Calculated properties

Compound; Case; Theory; Remark; C_Q (e²qQ/h) of ²H [MHz]; Asymmetry parameter η of the electric field gradient tensor
amorphous InGaZnO4 (cooled at 270 K/ps); "H atom (of a hydroxyl; nearest O at 0.967 and 2.45 Å; its O has Ga at 1.94 Å (which has 5 O), Zn at 2.05 Å (5 O)) at interstitial H (charge -1; as a hydroxyl; nearest metals Zn at 2.4 Å, Ga at 2.4 Å, Ga at 2.8 Å, Ga at 3.4 Å and Ga at 3.6 Å)"; r2SCAN; "such values missed their lab check, which had only other elements; a learned potential made the glass; metals trap two of the electrons, and in HSE06 such forms are almost never as stable as charge +1; includes a lasting rearrangement of the glass"; 0.299; 0.05